Simulation summary

compound; space group; system; theory; result
Sb4Se3; C2/m; P substituting for Se (site 3 of 3), 1 in 18; rev-vdW-DF2; N(E) within ~0.4 eV of EF 0.174 states/eV per atom
Sr2PbO4-type Cd₂SnO₄; -; neutral titanium at an interstitial site (Tiᵢ), 28-atom simulation cell; BLYP; "calculated widest DOS gap near the Fermi level EF 0.736 eV; calculated energy separation between the highest filled and lowest empty states 0.053 eV"